{"formula": "orthorhombic O3 Sr1 Zn2", "sg": "No. 36", "xc": "DFT (PBEsol)", "calculated minimum direct band gap [eV]": 1.63}
{"formula": "3R-LiTiS2", "xc": "r2SCAN meta-GGA", "largest atomic magnetic moment [μB]": 0.75, "Js [T]": 0.00, "absolute DOS spin polarization at EF [%]": 0.0, "FM stabilisation energy against the most favourable competing order [meV per magnetic atom]": -4}
{"formula": "triclinic Bi1 Br1 Cl5 Li3", "sg": "No. 1", "xc": "r2SCAN, of the electrons alone", "refraction index": 1.863, "double refraction": 0.057}
{"formula": "spinel Mg2GeO4", "xc": "r2SCAN, averaged at 300 K", "direction-averaged hole mass [m_0]": 2.53}
{"formula": "triclinic F24 In7 Ta4", "sg": "No. 2", "case": "wavelength: 633, thickness: 10", "xc": "r2SCAN+rVV10, from the optical spectrum", "ħω_p (Drude) [eV]": 2.31}
{"formula": "monoclinic Ag2 O2 Pb1", "sg": "No. 15", "xc": "HSE06 with spin-orbit coupling", "valley splitting at the valence band maximum (HSE06) [meV]": 0.000}
{"formula": "orthorhombic ordered Mg0.5Cd0.5", "sg": "No. 51", "xc": "r2SCAN meta-GGA", "electrical resistivity of a square nanowire 8 nm wide at 300 K (r2SCAN) [μΩ·cm]": 14.6}
{"formula": "orthorhombic Si1 Te1", "sg": "No. 36", "xc": "r2SCAN+rVV10", "MFP below which phonons contribute 50% of κ_lat at 300 K (r²SCAN, BTE) [nm]": 27.9, "mean κ_lat at 300 K with no phonon–isotope scattering (r2SCAN phonon BTE) [W m-1 K-1]": 10.06, "relative weight of four-phonon processes in the scattering of heat-conducting phonons at 300 K (r2SCAN Boltzmann transport) [%]": 10, "largest principal value of the lattice thermal conductivity tensor at 300 K from r²SCAN with van der Waals interactions [W m-1 K-1]": 13.9}
{"formula": "PrB3O6", "sg": "C2/c", "case": "temperature: 300", "xc": "r2SCAN meta-GGA", "lattice thermal conductivity along the most conductive direction at 300 K (BTE, r2SCAN) [W m-1 K-1]": 10.06, "mean κ_lat at 300 K with no phonon–isotope scattering (r2SCAN phonon BTE) [W m-1 K-1]": 5.86, "relative weight of four-phonon processes in the scattering of heat-conducting phonons at 300 K (r2SCAN Boltzmann transport) [%]": 12, "MFP below which phonons contribute 50% of κ_lat at 300 K (r²SCAN, BTE) [nm]": 14.4}
{"formula": "monoclinic Nb1 Nd1 O6 Ti1", "sg": "No. 14", "xc": "r2SCAN meta-GGA", "mean atomic volume [Å3/atom]": 12}
{"formula": "orthorhombic Ga1 O4 V1", "sg": "No. 63", "xc": "r2SCAN meta-GGA", "formation energy [eV atom⁻¹]": -2.3}
{"formula": "tetragonal Cs1 F4 Ga1", "sg": "No. 123", "xc": "r2SCAN meta-GGA", "remark": "without LO-TO splitting", "maximum zone-center phonon frequency (no LO-TO splitting) [1/cm]": 573}